Computed values

We ran PBEsol on tetragonal Sr4SnP (space group P4/mmm, no. 123) and found that its cell volume per atom is 36 Å^3/atom.